Simulation summary

Mo₂W₂ReS₉Te (No. 8) by LDA => net magnetization 0.00 μB per atom
Ti₂VSe₆ (No. 12), 2D slab, 2L by HISS => net magnetization 0.17 μB per atom
RuCo2CuAl4 (I4/mmm), (100) surface, 7.9 Å film by HSE => net magnetization 0.29 μB per atom
BaGd₂PdO₅ (No. 127) by r²SCAN => net magnetization 1.56 μB per atom
NdH₂O₂Cl (No. 11) by r²SCAN => net magnetization 0.50 μB per atom
chromium(III) oxychloride (No. 59), 2D slab, number of layers: 1 by HSE => net magnetization 1.00 μB per atom
Fe5Si (P-3m1), (11-20) surface, 5.9 Å film by GGA-PBEsol => net magnetization 1.80 μB per atom
NaLiMnI₂Br₂ (No. 5) by r²SCAN+rVV10 => net magnetization 0.71 μB per atom
Y₂MnAsO₈ (No. 119) by r²SCAN+rVV10 => net magnetization 0.17 μB per atom
TaFe (110) (No. 221), 8.6 Å thin film by LDA => net magnetization 0.08 μB per atom
Sc₂TiZn₆ (101̄0) (No. 191), 12.8 Å thin film by r²SCAN => net magnetization 0.23 μB per atom
TiVGe (P4/nmm), (001) surface, 7.0 Å film by r²SCAN+D3(BJ) => net magnetization 0.52 μB per atom
PdCo₂NiGe₂ (112̄0) (No. 156), 6.0 Å thin film by EV93 => net magnetization 0.36 μB per atom
Mn₂Fe₄Ni (112̄0) (No. 166), 3.6 Å thin film by GGA-PBEsol (remark: doubtful) => net magnetization 1.81 μB per atom
alpha-Sr₂VO₄ by rev-vdW-DF2 (remark: doubtful: differences from other cells or methods may come from unequal k-meshes, smearings or other settings) => net magnetization 0.12 μB per atom
TiVO₄ (010) (No. 44), 3.8 Å thin film by HSE (remark: doubtful) => net magnetization 0.17 μB per atom
Sc4Mn4SiGe3 (Pm) by HISS (remark: not the ground state) => net magnetization 1.30 μB per atom
Li₃Cu₂O₄ (No. 12) by r²SCAN => net magnetization 0.11 μB per atom
Cr₃Fe (No. 166) by HSE => net magnetization 0.63 μB per atom
Fe₂Ir₅Ni₂ (100) (No. 12), 10.5 Å thin film by LDA (remark: not the ground state) => net magnetization 0.72 μB per atom
HNiOCl (010) (No. 160), 6.5 Å thin film by HISS => net magnetization 0.50 μB per atom
Ga₂V₂O₇ (110) (No. 12), 14.6 Å thin film by r²SCAN => net magnetization 0.18 μB per atom
Ag₂Cu₂TeO₆ (010) (No. 12), 4.4 Å thin film by HSE (remark: not the ground state) => net magnetization 0.18 μB per atom
PbFCl-type gadolinium oxychloride (100), 5.8 Å thin film by r²SCAN => net magnetization 2.33 μB per atom